DFT results

Compound; System; Method; Remark; Theoretical mean energy of the second-lowest Ti d level in the gap (above the valence band edge) [eV]; Theoretical bottom of the second-lowest Ti d level in the gap (above the valence band edge) [eV]; Theoretical top of the second-lowest Ti d level in the gap (above the valence band edge) [eV]; Filling of the second-lowest Ti d level in the gap [%]; Share on Ti of the second-lowest Ti d level in the gap [%]
4H-SiC (P63mc) with Ti on 6.25% of the C sites (3.0×10²¹ cm⁻³); periodic array of neutral dopants, site beside 4 Si (quasi-cubic), at the undoped r2SCAN lattice, site symmetry m, no spin-orbit coupling; r2SCAN; "not checked against measurements; the structure may be peculiar to so small a cell"; 1.96; 1.56; 2.54; 100; 51